First-principles data

Crystal & Space group & System & Theory & D(E) averaged from about 0.4 eV below to about 0.4 eV above EF [states/eV per atom] \\
\hline
La4GeAs2 & I-42d & In substituting for Ge, 1 in 4 & r2SCAN & 0.763 \\
Au1 Zn1 & P2₁3, No. 198 & - & WC & 0.237 \\